Computed values

F-passivated Si(111) surface with one F bonded to each top-layer Si, band of the Si-F stretch of F bonded to Si (one mode per cell), 1.2 nm² surface cell | rev-vdW-DF2 (remark: an idealized termination) | mean length of the stretching bonds 1.623 Å
hydroxylated (101) face of α-cristobalite SiO$_{2}$ with 4.9 OH nm⁻² present as single silanols, band of the Si-O stretch of OH bonded to Si (mixed with the motion of the slab's own bonds; the lower in wavenumber of 2 such; one mode per cell) at the reacting site before the step O-Hf(C5H5)(NMe2)2* → O-HfH(C5H5)(NMe2)* + MeN=CH2 (earlier: HfCp(NMe2)3 binds at O-H and loses NMe2 as HNMe2), 1.6 nm² surface cell | rev-vdW-DF2 | mean length of the stretching bonds 1.648 Å
(0001)-oriented β-Si$_{3}$N$_{4}$ with 6.0 NH$_{2}$ and 6.0 NH surface species per nm², band of the N-H stretch of weakly hydrogen-bonded NH bonded to two Si (2 modes per cell) at the reacting site before the step N-H* + MoF6 → N-MoF5* + HF, 1.5 nm² surface cell | r2SCAN+rVV10 | mean length of the stretching bonds 1.021 Å | Cartesian force constant between the bond's two atoms (along the bond) 38.1 eV/Å² | hydrogen-bond length from H to N 2.24 Å